Computed values

compound & symmetry & theory & weighted surface energy of the Wulff shape [J m-2] & fractional area of the dominant set of symmetry-equivalent faces on the Wulff polyhedron [%] & flatness of the equilibrium crystal shape & elongation ratio of the Wulff shape & ECS sphericity & formation energy of a 5 nm nanoparticle [eV per atom] \\
\hline
monoclinic CsSc16Hf6Te36 & P2/m, monoclinic & r2SCAN+rVV10 & 0.22 & 72 & 4.89 & 1.08 & 0.60 & -1.194 \\